OsB (P-6m2) was studied in DFT (r2SCAN), where its near-Fermi-level density of states (DOS, window half-width ≈ 0.2 eV) equals 0.243 states/eV per atom, its average Fermi velocity equals 7.914 10⁵ m/s, its Drude plasma energy ħω_p averaged over directions equals 6.564 eV, its intraband plasma frequency ωp (E ∥ ab) equals 7.202 eV, its unscreened plasma frequency along c equals 5.053 eV and its orientation-averaged ρλ product equals 10.21 10⁻¹⁶ Ω m².
Within PBEsol+SOC, Zn4NiAu (#123) (at the lattice parameters of Pt4NiAu) is found to have a near-Fermi-level density of states (DOS, window half-width ≈ 0.2 eV) of 0.380 states/eV per atom.
LaZrPt2Ge2 (#164) was studied in DFT (r2SCAN), where its near-Fermi-level density of states (DOS, window half-width ≈ 0.2 eV) equals 0.437 states/eV per atom, its Drude plasma energy ħω_p averaged over directions equals 3.655 eV, its intraband plasma frequency ωp (E ∥ ab) equals 3.460 eV, its unscreened plasma frequency along c equals 4.017 eV, its orientation-averaged ρλ product equals 20.41 10⁻¹⁶ Ω m² and its basal-plane resistivity scaling figure of merit (ρ0λ) equals 22.77 10⁻¹⁶ Ω m².
Within vdW-DF-cx, Ba2Cu3O5 (#65) is found to have a near-Fermi-level density of states (DOS, window half-width ≈ 0.2 eV) of 0.344 states/eV per atom.